compound  symmetry  case  functional  theoretical band gap E_g [eV]  lab value
BeO  P42/mnm  +1.2% biaxial strain in the (100) plane  GGA-PBEsol  6.90  unstrained BeO (P63mc): band gap = 10.6 eV
As1 Bi2 S1 Se1  C2/m, No. 12  -  PBEsol0  1.20  -